Computed values

Compound, System, Method, Remark, Result
the reaction Rh(hfac)(CO)2* + O* → Rh(hfac)(CO)* + CO2* on Rh(111) precovered with 7.6 O per nm², "1.57 nm² cell, hfac: hexafluoroacetylacetonate", harmonic transition-state theory on optB88-vdW//rev-vdW-DF2, "the same calculation in rev-vdW-DF2 missed its lab check on clean surfaces' barriers; the layer rearranges into a higher form than its reference, and a lower one may exist; the layer has a lower arrangement that the search missed; the search may have missed a lower arrangement of the layer; the barrier may be too low, as DFT didn't follow the whole path; DFT didn't follow the whole path; may be too fast, as any rise to the separated fragments isn't counted", "lg(kf/s⁻¹) at 200 °C, site-normalised, unit coverages -0.9; lg(kf/s⁻¹) at 300 °C, site-normalised, unit coverages 1.5; lg(kf/s⁻¹) at 400 °C, site-normalised, unit coverages 3.2"
reaction Co(EtCp)2* → Co(EtCp)* + (EtCp)* on Co/Si-terminated CoSi2(110), -, harmonic transition-state theory on rev-vdW-DF2, this method missed its lab check on barriers; DFT didn't follow the whole path, "log10 k_fwd (s⁻¹) at 200 °C -6.1; log10 k_fwd (s⁻¹) at 300 °C -2.8; log10 k_fwd (s⁻¹) at 400 °C -0.4; log10 of the reverse rate constant in s⁻¹ at 300 °C, per site at unit coverages -16.9; log10 of the reactive sticking coefficient at 300 °C -7.4"
RuCl₄* + Zn* → RuCl₃* + ZnCl* on Ru(0001) (15.7 Zn/nm² precoverage), supercell area of 1.02 nm², harmonic transition-state theory on rev-vdW-DF2, "this method missed its lab check on clean surfaces' barriers; the path's real top is probably higher; the barrier may be too low, as DFT didn't follow the whole path; only an estimate, as no saddle converged; may be too fast, as any rise to the separated fragments isn't counted", "lg(kf/s⁻¹) at 200 °C, site-normalised, unit coverages 9.6; lg(kf/s⁻¹) at 300 °C, site-normalised, unit coverages 10.2; lg(kf/s⁻¹) at 400 °C, site-normalised, unit coverages 10.6"
surface reaction NH₃(ads) + F(ads) → NH₂(ads) + HF(ads) on Si-terminated HfSi(210) (lattice parameters b < c < a), -, harmonic transition-state theory on optB88-vdW//rev-vdW-DF2, the same calculation in rev-vdW-DF2 missed its lab check on barriers, "lg(kf/s⁻¹) at 200 °C, site-normalised, unit coverages -7.9; lg(kf/s⁻¹) at 300 °C, site-normalised, unit coverages -4.5; lg(kf/s⁻¹) at 400 °C, site-normalised, unit coverages -2.1; log10 of the reverse rate constant in s⁻¹ at 300 °C, per site at unit coverages 10.3"
"ligand detachment step Ir(hfac)* → Ir* + hfac* on Ir(100), with hfac remaining adsorbed", hfac: hexafluoroacetylacetonate, harmonic transition-state theory on RPBE//rev-vdW-DF2, an earlier saddle may be higher; no saddle was found on the path, "log10 k_fwd (s⁻¹) at 200 °C 6.8; log10 k_fwd (s⁻¹) at 300 °C 8.1; log10 k_fwd (s⁻¹) at 400 °C 9.1; log10 of the reverse rate constant in s⁻¹ at 300 °C, per site at unit coverages 5.0"
the reaction CO2* → CO* + O* on Ru/Si-terminated CsCl-type RuSi(110) precovered with 6.2 CO per nm², 0.97 nm² cell, harmonic transition-state theory on RPBE//rev-vdW-DF2, "the reactant is unbound in this method, so this means little", log10 k_fwd (s⁻¹) at 200 °C 1.1; log10 k_fwd (s⁻¹) at 300 °C 2.8; log10 k_fwd (s⁻¹) at 400 °C 4.0
the reaction N2O* → N2* + O* on Mo(110) precovered with 10.7 CO per nm², 1.12 nm² cell, harmonic transition-state theory on r²SCAN+rVV10//rev-vdW-DF2, "the same calculation in rev-vdW-DF2 missed its lab check on clean surfaces' barriers; an adsorbed state may be short-lived; the layer rearranges into a higher form than its reference, and a lower one may exist", log10 k_fwd (s⁻¹) at 200 °C 11.2; log10 k_fwd (s⁻¹) at 300 °C 11.5; log10 k_fwd (s⁻¹) at 400 °C 11.8
elementary reaction MoF₆(ads) + SiH₃(ads) → MoF₅(ads) + SiH₃F(ads) on Mo/Si-terminated tetr-MoSi₂(110), -, harmonic transition-state theory on optB88-vdW//rev-vdW-DF2, "the same calculation in rev-vdW-DF2 missed its lab check on barriers; only an estimate, as no saddle converged", "lg(kf/s⁻¹) at 200 °C, site-normalised, unit coverages 10.0; lg(kf/s⁻¹) at 300 °C, site-normalised, unit coverages 10.5; lg(kf/s⁻¹) at 400 °C, site-normalised, unit coverages 10.8; log10 of the reverse rate constant in s⁻¹ at 300 °C, per site at unit coverages -5.9"
"cleavage of hydrogen from surface-bound CNH, with CN and H both staying adsorbed, on Ni₂Al₃(101̄1) terminated by aluminum", -, harmonic transition-state theory on rev-vdW-DF2, this method missed its lab check on barriers, "log10 k_fwd (s⁻¹) at 200 °C -1.2; log10 k_fwd (s⁻¹) at 300 °C 1.4; log10 k_fwd (s⁻¹) at 400 °C 3.2; log10 of the reverse rate constant in s⁻¹ at 300 °C, per site at unit coverages -1.4"
reaction Ti(N(CH3)2)2Cl2* → Ti(N(CH3)2)2Cl* + Cl* on Si-terminated C49-TiSi2(021) (axes a < c < b), -, harmonic transition-state theory on r²SCAN+rVV10//rev-vdW-DF2, "the same calculation in rev-vdW-DF2 missed its lab check on barriers; no saddle, as the path falls straight to the products", "log10 k_fwd (s⁻¹) at 200 °C 11.9; log10 k_fwd (s⁻¹) at 300 °C 11.9; log10 k_fwd (s⁻¹) at 400 °C 12.0; log10 of the reverse rate constant in s⁻¹ at 300 °C, per site at unit coverages 8.0; log10 of the reactive sticking coefficient at 300 °C 0.0"
reaction Al(Me-amd)Cl* → Al(Me-amd)* + Cl* on Al/Cu-terminated η2-CuAl(001) (axes b < c < a), "Me-amd: N,N'-dimethylacetamidinate", harmonic transition-state theory on RPBE//rev-vdW-DF2, -, "log10 k_fwd (s⁻¹) at 200 °C 3.6; log10 k_fwd (s⁻¹) at 300 °C 5.6; log10 k_fwd (s⁻¹) at 400 °C 7.1; log10 of the reverse rate constant in s⁻¹ at 300 °C, per site at unit coverages 12.7"
"dmap release from adsorbed Al(dmap)Cl₂, Al(dmap)Cl₂* → AlCl₂* + dmap*, on Al-terminated NiAl(100)", dmap: 1-dimethylamino-2-propoxide, harmonic transition-state theory on rev-vdW-DF2, "this method missed its lab check on barriers; only an estimate, as no saddle converged; further bonds break past the saddle", "log10 k_fwd (s⁻¹) at 200 °C -0.4; log10 k_fwd (s⁻¹) at 300 °C 2.1; log10 k_fwd (s⁻¹) at 400 °C 4.0; log10 of the reverse rate constant in s⁻¹ at 300 °C, per site at unit coverages 3.3; log10 of the reactive sticking coefficient at 300 °C 0.0"
Ti(CH₃CH(CH₃)O)3* ⟶ Ti(CH₃CH(CH₃)O)2* + CH₃CH(CH₃)O* over Si/Ti-terminated Ti₅Si₃(0001), -, harmonic transition-state theory on optB88-vdW//rev-vdW-DF2, the same calculation in rev-vdW-DF2 missed its lab check on barriers; the program warned about an electronic state, "log10 k_fwd (s⁻¹) at 200 °C 6.9; log10 k_fwd (s⁻¹) at 300 °C 8.0; log10 k_fwd (s⁻¹) at 400 °C 8.8; log10 of the reverse rate constant in s⁻¹ at 300 °C, per site at unit coverages 2.2"
"surface reaction SiIN(CH₃)₂_ads → N(CH₃)₂_ads + SiI_ads on Mo₅Si₃(110), Si termination", -, harmonic transition-state theory on RPBE//rev-vdW-DF2, -, "log10 k_fwd (s⁻¹) at 200 °C 1.8; log10 k_fwd (s⁻¹) at 300 °C 3.6; log10 k_fwd (s⁻¹) at 400 °C 4.8; log10 of the reverse rate constant in s⁻¹ at 300 °C, per site at unit coverages 2.5"
reaction SiH3Cl* → SiH3* + Cl* on Si-terminated MnP-type RhSi(011) (axes b < a < c) precovered with 4.4 CH2CHCH2 per nm², supercell area of 1.58 nm², harmonic transition-state theory on RPBE//rev-vdW-DF2, "an adsorbed state may be short-lived; the layer rearranges into a higher form than its reference, and a lower one may exist; the path may rise further; only an estimate, as no saddle converged; the reactant is unbound in this method, so this means little", log10 k_fwd (s⁻¹) at 200 °C -10.9; log10 k_fwd (s⁻¹) at 300 °C -7.0; log10 k_fwd (s⁻¹) at 400 °C -4.3
AlI₃(ad) → AlI₂(ad) + I(ad) on Al/Rh-terminated RhAl(110) precovered with PF₃ at 3.0 × 10¹⁴ cm⁻², supercell area of 1.01 nm², harmonic transition-state theory on r²SCAN+rVV10//rev-vdW-DF2, "the same calculation in rev-vdW-DF2 missed its lab check on clean surfaces' barriers; a bond is so stretched that an adsorbate may be little more than its pieces; an adsorbed state may be short-lived; it may split as it lands; the layer rearranges into a higher form than its reference, and a lower one may exist; no saddle, as the path falls straight to the products; may be too fast, as any rise to the separated fragments isn't counted", log10 k_fwd (s⁻¹) at 200 °C 10.4; log10 k_fwd (s⁻¹) at 300 °C 10.8; log10 k_fwd (s⁻¹) at 400 °C 11.0
bond scission in adsorbed AlH₃(N(CH₃)₃) yielding the adsorbates AlH₃ and N(CH₃)₃ on the Pt(111) facet, -, harmonic transition-state theory on optB88-vdW//rev-vdW-DF2, "the same calculation in rev-vdW-DF2 missed its lab check on barriers; the path may rise further; it probably has a faster way to split; only an estimate, as no saddle converged; further bonds break past the saddle", "log10 k_fwd (s⁻¹) at 200 °C 8.7; log10 k_fwd (s⁻¹) at 300 °C 9.3; log10 k_fwd (s⁻¹) at 400 °C 9.8; log10 of the reverse rate constant in s⁻¹ at 300 °C, per site at unit coverages -12.7; log10 of the reactive sticking coefficient at 300 °C -1.1"
the reaction Hf(NH2)Cp2Cl* + H* → Hf(NH2)Cp2* + HCl* on Hf/N-terminated HfN(100), -, harmonic transition-state theory on r²SCAN+rVV10//rev-vdW-DF2, "the same calculation in rev-vdW-DF2 missed its lab check on barriers; the path may rise further; the barrier may be far too high, as the path may not begin at the reactant's lowest pose; only an estimate, as no saddle converged; a reactant or product has no intact minimum", "lg(kf/s⁻¹) at 200 °C, site-normalised, unit coverages -34.5; lg(kf/s⁻¹) at 300 °C, site-normalised, unit coverages -26.0; lg(kf/s⁻¹) at 400 °C, site-normalised, unit coverages -20.1"
reaction TaCp(CO)2* → TaCp(CO)* + CO* on N-terminated ε-TaN(10-11), -, harmonic transition-state theory on optB88-vdW//rev-vdW-DF2, the same calculation in rev-vdW-DF2 missed its lab check on barriers; a pose with a barely broken bond is lower, log10 k_fwd (s⁻¹) at 200 °C 12.4; log10 k_fwd (s⁻¹) at 300 °C 12.4; log10 k_fwd (s⁻¹) at 400 °C 12.5
reaction Ti(C2H5)CpCl2* → TiCpCl2* + C2H5* on Al-terminated Al3Ti(110), -, harmonic transition-state theory on optB88-vdW//rev-vdW-DF2, the same calculation in rev-vdW-DF2 missed its lab check on barriers; a bond is so stretched that an adsorbate may be little more than its pieces; no saddle was found on the path, log10 k_fwd (s⁻¹) at 200 °C 9.7; log10 k_fwd (s⁻¹) at 300 °C 10.5; log10 k_fwd (s⁻¹) at 400 °C 11.1
"dissociation of adsorbed SiCl₄ into adsorbed SiCl₃ and Cl on O-covered, Si-terminated tetragonal WSi₂(112) (2.4 O nm⁻²)", supercell area of 1.24 nm², harmonic transition-state theory on rev-vdW-DF2, "this method missed its lab check on clean surfaces' barriers; the layer rearranges into a lower form than its reference; the layer has a lower arrangement that the search missed; counts from the reactant's rearranged layer; the top may be too high, as its layer is in a higher form than the reactant's", log10 k_fwd (s⁻¹) at 200 °C 3.4; log10 k_fwd (s⁻¹) at 300 °C 5.0; log10 k_fwd (s⁻¹) at 400 °C 6.1
dissociation of adsorbed Si₃H₈ into adsorbed SiH₃SiH₂ and SiH₃ on the Co/Si-terminated CoSi(100) surface bearing 2.6 acetylacetonate (acac) per nm², "1.56 nm² cell, acac: acetylacetonate", harmonic transition-state theory on RPBE//rev-vdW-DF2, an adsorbate has partly split; it may split as it lands, log10 k_fwd (s⁻¹) at 200 °C 0.5; log10 k_fwd (s⁻¹) at 300 °C 2.6; log10 k_fwd (s⁻¹) at 400 °C 4.1
"surface reaction AlI₃* → AlI₂* + I* on Al₃Sc (111), Al/Sc-terminated, carrying 3.0 Cp per nm² beforehand", supercell area of 2.03 nm², harmonic transition-state theory on optB88-vdW//rev-vdW-DF2, "the same calculation in rev-vdW-DF2 missed its lab check on clean surfaces' barriers; an adsorbed state may be short-lived; may include a further rebuilding of the surface; may be too fast, as any rise to the separated fragments isn't counted", log10 k_fwd (s⁻¹) at 200 °C 7.6; log10 k_fwd (s⁻¹) at 300 °C 8.5; log10 k_fwd (s⁻¹) at 400 °C 9.1
surface step SiI₂OCH(CH₂N(CH₃)₂)(CH₃)* → SiIOCH(CH₂N(CH₃)₂)(CH₃)* + I* on the Ni/Si-terminated NiSi(010) surface (axes b < a < c), -, harmonic transition-state theory on optB88-vdW//rev-vdW-DF2, the same calculation in rev-vdW-DF2 missed its lab check on barriers; the surface itself rearranges, log10 k_fwd (s⁻¹) at 200 °C 11.6; log10 k_fwd (s⁻¹) at 300 °C 11.8; log10 k_fwd (s⁻¹) at 400 °C 11.9
step RuCl₂(CO)₃* + Al* → RuCl(CO)₃* + AlCl* on Al-terminated RuAl(100) at a pre-existing Al coverage of 14.9 per nm², supercell area of 1.61 nm², harmonic transition-state theory on RPBE//rev-vdW-DF2, "the surface itself rearranges; it may split as it lands; the layer is metastable; no saddle was found on the path; may be too fast, as any rise to the separated fragments isn't counted", "lg(kf/s⁻¹) at 200 °C, site-normalised, unit coverages 9.3; lg(kf/s⁻¹) at 300 °C, site-normalised, unit coverages 10.0; lg(kf/s⁻¹) at 400 °C, site-normalised, unit coverages 10.6"
reaction Al(N(CH3)2)3* + ZrCp2Cl2* → Al(N(CH3)2)3Cl* + ZrCp2Cl* on Al-terminated D023-ZrAl3(110), -, harmonic transition-state theory on RPBE//rev-vdW-DF2, -, "lg(kf/s⁻¹) at 200 °C, site-normalised, unit coverages -6.5; lg(kf/s⁻¹) at 300 °C, site-normalised, unit coverages -3.2; lg(kf/s⁻¹) at 400 °C, site-normalised, unit coverages -0.9; log10 of the reverse rate constant in s⁻¹ at 300 °C, per site at unit coverages 1.2"
fragmentation of surface-bound Mo(NH₃)(CO)₅ into surface-bound Mo(CO)₅ and NH₃ on the (001) face of beta-Mo₂N terminated by molybdenum and nitrogen, -, harmonic transition-state theory on RPBE//rev-vdW-DF2, "only an estimate, as no saddle converged; further bonds break past the saddle", log10 k_fwd (s⁻¹) at 200 °C 5.8; log10 k_fwd (s⁻¹) at 300 °C 7.2; log10 k_fwd (s⁻¹) at 400 °C 8.1
"SiH₃N(CH₃)₂(ads) → SiH₂N(CH₃)₂(ads) + H(ads) on NbSi₂(101̄2) (Si termination, Si precoverage 13.7 nm⁻²)", supercell area of 1.53 nm², harmonic transition-state theory on rev-vdW-DF2, "this method missed its lab check on clean surfaces' barriers; the surface itself rearranges; the layer has a lower arrangement that the search missed; the barrier may be too high, as the path starts above the reactants' lowest state; may be too fast, as any rise to the separated fragments isn't counted", log10 k_fwd (s⁻¹) at 200 °C 4.4; log10 k_fwd (s⁻¹) at 300 °C 6.0; log10 k_fwd (s⁻¹) at 400 °C 7.0